First-principles data

* Ru-rich antiphase boundary formed on (2 1 0) between domains of CsCl-type RuAl displaced by 1/2[1 -1 1]: r²SCAN excess volume per area (against the perfect crystal with as many atoms) 0.16 Å, min. Al-Al interatomic distance, d_min 2.81 Å, d_min(Al-Ru) 2.52 Å, min. Ru-Ru interatomic distance, d_min 2.60 Å
* asymmetric 50.1° grain boundary (2 -3 0)/(-2 8 -7) (Σ39) in fluorite CoSi2: r²SCAN (remark: a lower structure may exist) Vxs/A 0.19 Å, min. Si-Si interatomic distance, d_min 2.31 Å, d_min(Si-Co) 2.14 Å, min. Co-Co interatomic distance, d_min 2.53 Å
* the asymmetric 48.9° grain boundary (1 -4 0)/(-10 -2 7) (Σ51) in bcc Ta: r²SCAN (remark: a lower structure may exist; may depend on the cell's size) Vxs/A 0.25 Å, min. Ta-Ta interatomic distance, d_min 2.61 Å
* asymmetric 48.9° grain boundary (1 -4 0)/(-10 -2 7) (Σ51) in CsCl-type RhAl: r²SCAN Vxs/A 0.54 Å, min. Al-Al interatomic distance, d_min 2.59 Å, d_min(Al-Rh) 2.28 Å, min. Rh-Rh interatomic distance, d_min 2.70 Å
* Ni-rich antiphase boundary formed on (1 0 0) between domains of CsCl-type NiAl displaced by 1/2[1 -1 1]: r²SCAN excess volume per area (against the perfect crystal with as many atoms) -0.19 Å, min. Al-Al interatomic distance, d_min 2.86 Å, d_min(Al-Ni) 2.41 Å, min. Ni-Ni interatomic distance, d_min 2.49 Å
* Al-rich antiphase boundary formed on (1 1 1) between domains of CsCl-type ScAl displaced by 1/2[1 -1 1]: r²SCAN excess volume per area (against the perfect crystal with as many atoms) 0.37 Å, min. Al-Al interatomic distance, d_min 2.79 Å, d_min(Al-Sc) 2.89 Å, min. Sc-Sc interatomic distance, d_min 3.04 Å
* asymmetric 40.5° grain boundary (5 -14 3)/(-5 -13 6) (Σ23) in CsCl-type IrAl: r²SCAN Vxs/A 0.53 Å, min. Al-Al interatomic distance, d_min 2.57 Å, d_min(Al-Ir) 2.38 Å, min. Ir-Ir interatomic distance, d_min 2.58 Å
* complex stacking fault on (1 1 1) with displacement vector 1/6[1 1 -2] in L12 Al3Lu: r²SCAN Vxs/A 0.23 Å, min. Al-Al interatomic distance, d_min 2.84 Å, d_min(Al-Lu) 2.89 Å, min. Lu-Lu interatomic distance, d_min 3.23 Å
* asymmetric 48.6° grain boundary (2 -5 0)/(-14 -1 8) (Σ87) in fcc Rh: r²SCAN Vxs/A 0.35 Å, min. Rh-Rh interatomic distance, d_min 2.36 Å
* the asymmetric 52.2° grain boundary (3 -4 0)/(2 -11 10) (Σ75) in bcc Mo: r²SCAN Vxs/A 0.23 Å, min. Mo-Mo interatomic distance, d_min 2.39 Å
* asymmetric 45.0° grain boundary (4 -4 1)/(-1 -14 10) (Σ99) in fcc Ir: r²SCAN Vxs/A 0.38 Å, min. Ir-Ir interatomic distance, d_min 2.47 Å
* the asymmetric 46.8° grain boundary (1 -12 8)/(14 -3 2) (Σ19) in fcc Cu: r²SCAN Vxs/A 0.17 Å, min. Cu-Cu interatomic distance, d_min 2.30 Å
* antiphase boundary on (0 1 1) with displacement vector 1/2[1 0 0] in fluorite PtAl2: r²SCAN Vxs/A 0.06 Å, min. Al-Al interatomic distance, d_min 2.89 Å, d_min(Al-Pt) 2.48 Å, min. Pt-Pt interatomic distance, d_min 2.92 Å
* Sc-rich antiphase boundary on (1 0 1) with displacement vector 1/2[1 -1 0] in L12 Al3Sc: r²SCAN excess volume per area (against the perfect crystal with as many atoms) 0.25 Å, min. Al-Al interatomic distance, d_min 2.83 Å, d_min(Al-Sc) 2.82 Å, min. Sc-Sc interatomic distance, d_min 3.08 Å
* asymmetric 90° grain boundary (1 0 0)/(0 1 0) in δ-Ni2Si: r²SCAN Vxs/A 0.21 Å, min. Si-Si interatomic distance, d_min 2.57 Å, d_min(Si-Ni) 2.19 Å, min. Ni-Ni interatomic distance, d_min 2.31 Å
* (-1 0 -2)/(-3 0 -1) asymmetric boundary (θ = 38°) in the C54 phase of TiSi2, with a the shortest axis and c the longest: r²SCAN Vxs/A 0.05 Å, min. Si-Si interatomic distance, d_min 2.33 Å, d_min(Si-Ti) 2.40 Å, min. Ti-Ti interatomic distance, d_min 2.72 Å